| compound | system | functional | remark | net Ru GPC at 300 °C [atoms/nm²] | net Ru GPC at 400 °C [atoms/nm²] |
|---|---|---|---|---|---|
| thermal ALD cycle RuCl4 / purge / HCOOH / purge for Ru on Ru(0001) | doses: 10 Pa for 2 s then 100 Pa for 10 s, with 5 s purges | a mean-field microkinetic model on optB88-vdW//rev-vdW-DF2 (worse than guessing on published processes) | this model missed its lab check; unlimited, CVD-like growth from an endless supply of gas, with solid RuO2 favoured | 0.51 | 14 |